According to HSE, Be1 Hg3 S3 Te1 (space group R3m, no. 160) has a formation energy of -0.38 eV/atom.
At the WC level, Ag1 Al1 Sn2 Sr1 (space group I-4m2, no. 119) (remark: doubtful: it relaxed to a cell whose proportions differ from the given one's by over 8%) shows a volume of 25.4 Å³/atom.
According to r²SCAN, Ag2 Cd1 S2 Se2 Sn1 (space group Pm, no. 6) has a highest zone-centre vibration of the computed cell of 290.8 cm⁻¹ and an energy of mixing from Ag2CdSnS4 and Ag2CdSnSe4 in the Pm structure of 11.00 meV/atom.
According to GGA-PBEsol, Au1 Ga3 Mg3 Pt2 (space group P-62m, no. 189) has a formation energy of -0.59 eV/atom.
According to r2SCAN+D3(BJ)-ATM, lutetium tantalate (space group C2/m, no. 12) has an electron effective mass of 1.04 m_e.
According to SevenNet-0 (machine-learned potential), pyrite-type platinum diantimonide (space group Pa-3, no. 205) (-0.75% biaxial strain parallel to (001)) has a lowest optical phonon at the zone centre (negative if imaginary) of 41.97 cm⁻¹.
According to HSE, ScGe (space group Cmcm) (+0.8% biaxial strain in the (001) plane) has a volume of 19.2 Å³/atom.
According to WC, La1 Rb1 Se2 (space group R-3m, no. 166) has an electron effective mass of 0.62 m_e.